In experiments on As (yellow), the formation enthalpy is 14.6 kJ/mol (relative to grey arsenic). Within DFT-PBE, As in I4/mcm is found to have a formation energy of 0.24 eV atom⁻¹. AgNa3KF5 in R3m was studied in r2SCAN+U, where its formation energy equals -2.56 eV atom⁻¹. Experiment gives Mn2O3 (phase not stated) a formation enthalpy of -959 kJ/mol (298 K). Mn2O3 in Cc was studied in r2SCAN+U, where its formation energy equals -1.96 eV atom⁻¹. When BeCl2 (α', Ibam) is measured, the formation enthalpy is -489.9 kJ/mol (298 K). Within r2SCAN0, BeCl2 in I-43m is found to have a formation energy of -1.67 eV atom⁻¹. Within r2SCANh, CsAs3O4Cl2 in P1 is found to have a formation energy of -1.39 eV atom⁻¹. Pt5Ga3 in Cmmm was studied in DFT (r2SCAN), where its formation energy equals -0.59 eV atom⁻¹. Al3Pd2NiZr3 in P-62m was studied in DFT (r2SCAN), where its formation energy equals -0.76 eV atom⁻¹. Within r2SCAN+rVV10, Mn2BaP2 in I4/mmm is found to have a formation energy of -1.06 eV atom⁻¹.